DFT results

We ran r2SCAN+rVV10//rev-vdW-DF2 on the reaction HF* → F* + H* on Al/Ni-terminated NiAl(110) (remark: not checked against measurements) and found that its ΔE of reaction with adsorbates at infinite separation is -1.18 eV.

When Zn at the Σ9 (221)[1-10] symmetric tilt boundary in body-centred cubic Mo (1.12 at/nm² of solute) is calculated with RPBE (remark: the same calculation in r2SCAN missed its lab check), the solute segregation energy from its most stable site in bulk Mo to the most favourable segregation site (negative for exothermic segregation) is -0.82 eV.

We ran HSE06 on r2SCAN geometries on an O atom (bonded to 3 In; 3.35 Å from the defect) at interstitial H (charge +1; as a hydroxyl; nearest metals In at 2.7 Å, In at 2.7 Å, In at 2.9 Å, Ga at 2.9 Å and In at 3.0 Å) in amorphous oxide of In and Ga in the atomic ratio 1:1 (remark: such values missed their lab check; a learned potential made the glass) and found that its NQCC C_Q for ¹⁷O is 5.03 MHz.

When a Cl atom (bonded to 3 W of the surface) of reacted SiMe3Cl (split into C3H9Si (on W) and Cl (on W)) on uncovered (110) face of tungsten (adsorbate coverage of 0.88 per nm²) is calculated with RPBE ΔSCF on r2SCAN+rVV10 geometries (remark: its lab check passed, but had no case like this; other products may be lower), the Cl 2p3/2 binding energy (referenced to the Fermi level, calibrated to one measured line) is 199.67 eV.